Calculated properties

crystal & space group & system & method & remark & substitution energy [eV] \\
\hline
monoclinic LaNb$_2$Fe$_9$ & C2/m, no. 12 & Ti at the Nb position, 1 out of 6 & r2SCAN meta-GGA & doubtful & -0.66 \\
hexagonal Ag$_2$V$_3$S$_6$Te & P$\bar{6}$2m, no. 189 & Zn at the Ag position, 1 out of 6 & optB88-vdW & doubtful: it includes the strain energy of another functional's geometry & -0.26 \\
orthorhombic Ba$_2$Pt$_3$ZnSi$_4$ & C222, no. 21 & La at the Ba position, 1 out of 6 & SevenNet-l3i5 (machine-learned potential) & - & -1.45 \\
tetragonal Sr$_4$SbP$_2$ & I$\bar{4}$2d, no. 122 & Ge at the Sb position, 1 out of 4 & r2SCAN meta-GGA & - & 1.70 \\